α-cristobalite SiO$_2$(101) surface with 4.9 single silanols/nm², etch step (*O)3HfF + HCl(g) → (*O)2HfClF···*OH (HCl adding across the Hf-O back bond; Hf in place of the reacting Si atom), 1.63 nm² surface cell
functional: transition-state theory on rev-vdW-DF2//r2SCAN+rVV10
remark: r2SCAN+rVV10 missed its lab check on barriers; a lower adsorbed state, with the proton already passed, may exist
log base 10 of the per-second reaction rate constant of the adsorbed species at 25 °C: 8.8
log base 10 of the per-second reaction rate constant of the adsorbed species at 250 °C: 10.2
log base 10 of the per-second reaction rate constant of the adsorbed species at 600 °C: 10.9

otherwise clean germanium(001)-2×1, strained by −1.5% in-plane, reaction SiH2* → SiH* + H* (decomposition of an adsorbed fragment; the group's H moves to a surface Ge atom that is two bonds from its site) bridging the two atoms of one dimer (Ge and Ge), 2.48 nm² surface cell
functional: transition-state theory on RPBE//r2SCAN+rVV10
remark: r2SCAN+rVV10 missed its lab check on barriers
log10(k/s⁻¹) at 300 °C: 2.5
log10(k/s⁻¹) at 400 °C: 4.0
log10(k/s⁻¹) at 500 °C: 5.2

otherwise hydrogen-terminated silicon (001)-(2×1) with one germanium atom just below the adsorption site, reaction Si2H6(g) → SiH3* + SiH3* (dissociative adsorption) at the two atoms of one dimer (bare Si and bare Si), 2.36 nm² surface cell
functional: transition-state theory on ωB97M-V//r2SCAN+rVV10 with a CCSD(T) cluster correction
remark: r2SCAN+rVV10 missed its lab check on barriers
log10[k(800 °C)/s⁻¹], starting from the adsorbed state: 9.8
log10[k(1000 °C)/s⁻¹], starting from the adsorbed state: 10.2

Si(111):H with one H per top Si, etch step (*Si)SiCl3 → *SiCl + SiCl2(g) (SiCl2 leaving; once the site has reacted with 2 HCl), 1.15 nm² surface cell
functional: transition-state theory on rev-vdW-DF2//r2SCAN+rVV10
remark: r2SCAN+rVV10 missed its lab check on barriers; its electronic state is in doubt
log10(k/s⁻¹) for barrier crossing at 25 °C: -12.9
log10(k/s⁻¹) for barrier crossing at 250 °C: -1.7
log10(k/s⁻¹) for barrier crossing at 600 °C: 4.3